Simulation summary

Task: estimate the r2SCAN on r2SCAN+rVV10 geometries result for a free-standing (110) film of 4 cation layers cut from non-polar orthorhombic (Pbcn) Hf0.5Zr0.5O2 (indexed on a 5.0 × 5.7 × 5.2 Å cell, Hf and Zr in alternate planes, with 3 H2O taken up on each face per 39 Å² cell) (remark: not checked against measurements; it may have no barrier to the lower form; some molecules are loosely bound and turn easily; sensitive to the arrangement of H; only metastable).
Answer: absolute value of the vacuum-level discontinuity across the film 0.56 eV

Task: estimate the r2SCAN+rVV10 result for a free-standing GeO2(101) thin film (rutile, P42/mnm, 6 cation layers) (double-sided adsorption, 2 NH3 per side per (2×1) cell of 46 Å²) (remark: not checked against measurements; sensitive to the arrangement of H).
Answer: absolute value of the vacuum-level discontinuity across the film 0.00 eV and IE shift vs. bare film (from bulk Ev, avg. of both faces) -1.93 eV

Q: What does LDA on r2SCAN+rVV10 geometries give for a (110)-cut slab of B1-GaN (Fm-3m) with 10 cationic layers and vacuum on both sides (double-sided adsorption, 3 H2O per side per (2×2) cell of 50 Å²) (remark: not checked against measurements; the film's outer layers changed phase; sensitive to the arrangement of H)?
A: The absolute value of the vacuum-level discontinuity across the film is 0.01 eV.